Calculated properties

Within DFT (r2SCAN), tetragonal Ga1 Mn1 Ni2(100) surface (space group I4/mmm, no. 139) (film thickness 3.7 Å) is found to have a total magnetic moment per atom of 1.19 μ_B/atom.

Within DFT (r2SCAN), fcc gold(111) surface (film thickness 14.1 Å) is found to have a near-Fermi-level density of states (DOS, window half-width ≈ 0.2 eV) of 0.270 states/eV per atom.

A sheet of BC15 (close pair) was studied in HSE06+D3(BJ), where its calculated largest spacing between adjacent energy levels near the Fermi level equals 1.409 eV and its calculated energy of the lowest unoccupied state relative to the highest occupied state equals 1.409 eV.

monoclinic N2 O1 Si1 Zr1 (space group Cc, no. 9) was studied in DFT (PBE), where its effective mass of electrons equals 2.27 m_e.

monoclinic Co1 Fe3 Rh4 Sc4 (space group P2/m, no. 10) was studied in PET-OMat-S (machine-learned potential), where its bulk modulus equals 116 GPa.

A neutral Cs interstitial in CsCl-type CsI (space group Pm-3m) (32-atom cell) was studied in DFT (PBE), where its displacement d_max of the most displaced host atom equals 1.333 Å.

Within MACE-MPA-0 (machine-learned potential), a neutral Cu vacancy (site 1 of 4) in PdCu7 (space group Pmmm) (32-atom cell, Pd-rich) is found to have a defect formation energy of 1.13 eV.

Within WC, Ti2SeS (space group Imm2) is found to have a near-Fermi-level density of states (DOS, window half-width ≈ 0.4 eV) of 0.374 states/eV per atom.

Within TPSS, monoclinic Ga3 In3 Se1 Te5 (space group Pm, no. 6) is found to have a calculated energy band gap of 0.00 eV.

L12 Fe3Pd(111) surface (space group Pm-3m, no. 221) (film thickness 8.6 Å) was studied in MACE-MPA-0 (machine-learned potential), where its E_surf equals 1.72 J m⁻².

SnC (space group P63mc) was studied in revPBE+D3(BJ), where its calculated largest spacing between adjacent energy levels near the Fermi level equals 0.979 eV and its calculated energy of the lowest unoccupied state relative to the highest occupied state equals 0.979 eV.

The (100) surface of RuIrO4 (space group P-421m) (4.5 Å film) was studied in DFT (r2SCAN), where its E_surf equals 2.02 J m⁻².

A sheet of IrRhAs2I2 was studied in DFT (PBEsol), where its near-Fermi-level density of states (DOS, window half-width ≈ 0.4 eV) equals 0.575 states/eV per atom.

monoclinic Ni1 S4 Zn1(010) surface (space group P21/c, no. 14) (film thickness 11.4 Å) was studied in DFT (r2SCAN), where its E_surf equals 0.31 J m⁻².

The (100) surface of In2GaAs3 (space group I-4m2) (6.3 Å film) was studied in DFT-LDA, where its IP equals 4.94 eV.

Within rev-vdW-DF2, the (100) surface of LiAuO (space group I4/mmm) (9.2 Å film) (remark: doubtful: it includes the strain energy of another functional's geometry) is found to have an E_surf of 1.80 J m⁻².